DFT results

Formula  Space group  System  Theory  Remark  Result
RhSi (rhodium silicide)  Pnma  H in an interstitial position (H_i), a further low-energy site, H surrounded by 2 Rh and 2 Si, offset 1.55 Å from the closest undisplaced Rh position  RPBE on rescaled r²SCAN geometries  not checked against measurements  energy relative to the most stable r2SCAN site (H with 3 Rh and 3 Si neighbors) excluding zero-point energy 0.11 eV
IrAl  Pm-3m  N in an interstitial position (N_i), additional low-energy N_i geometry, neighbors Al ×4 and Ir ×2, nearest perfect-crystal Ir site 1.50 Å away  RPBE on rescaled r²SCAN geometries  not checked against measurements; the real crystal is probably full of vacancies, unlike this ideal one  energy relative to the most stable r2SCAN site (N with 4 Al and 2 Ir neighbors) excluding zero-point energy 0.04 eV
Ta2AlC  P63/mmc  interstitial H, another low site, H next to 3 Ta and 3 Al and 1 C, 2.09 Å from the nearest ideal Ta site  PBEsol on rescaled r²SCAN geometries  not checked against measurements  energy relative to the most stable r2SCAN site (H with 3 Al and 2 Ta neighbors) excluding zero-point energy -0.05 eV
Co (cobalt)  Fm-3m  F in an interstitial position (F_i), ferromagnetic, another low-energy site, F coordinated by 6 Co, 1.78 Å from the nearest ideal Co lattice site  RPBE  not checked against measurements  relative energy (above RPBE's most stable site, which has F next to 4 Co; without zero-point energy) 0.05 eV
NiAl  Pm-3m  interstitial O, another low site, O next to 2 Al and 4 Ni, 1.43 Å from the nearest ideal Al site  RPBE on rescaled r²SCAN geometries  not checked against measurements  energy relative to the most stable r2SCAN site (O with 2 Al and 2 Ni neighbors) excluding zero-point energy 0.06 eV
TiSi2 (titanium disilicide)  Fddd  He in an interstitial position (He_i), additional low-energy He_i geometry, neighbors Ti ×2 and Si ×1, nearest perfect-crystal Si site 1.34 Å away  r²SCAN+rVV10 on rescaled r²SCAN geometries  not checked against measurements  ΔE without ZPE vs. the lowest-energy r2SCAN site (He next to 1 Ti and 2 Si, host Si off-lattice) 0.01 eV
Al (aluminum)  Fm-3m  H in an interstitial position (H_i), other low-energy H position, CN = 6 (Al), 1.99 Å to the nearest regular Al lattice site  PBEsol on rescaled r²SCAN geometries  not checked against measurements  energy above the r2SCAN ground-state configuration (H coordinated by 4 Al, ZPE not included) 0.10 eV
TiN (titanium mononitride)  Fm-3m  H in an interstitial position (H_i), other low-energy H position, CN = 1 (N), 1.00 Å to the nearest regular N lattice site  r²SCAN+rVV10 on rescaled r²SCAN geometries  not checked against measurements  energy relative to the most stable r2SCAN site (H with 4 Ti and 4 N neighbors) excluding zero-point energy 0.16 eV